First-principles data

[PET-OMAD-S (machine-learned potential)] Cd6Sn2TeSSe6 (No. 38): shear sound speed (polycrystalline) = 2.015 km s⁻¹, ΘD (elastic) = 234.4 K
[SevenNet-l3i5 (machine-learned potential)] ordered Mo0.5W1.5S3 (No. 6): shear sound speed (polycrystalline) = 2.191 km s⁻¹, ΘD (elastic) = 286.4 K
[r²SCAN] C38-type manganese aluminum germanide: shear sound speed (polycrystalline) = 3.577 km s⁻¹, ΘD (elastic) = 480.1 K
[PET-OMat-S (machine-learned potential)] Pd4VTa3 (No. 107): shear sound speed (polycrystalline) = 1.922 km s⁻¹, ΘD (elastic) = 255.6 K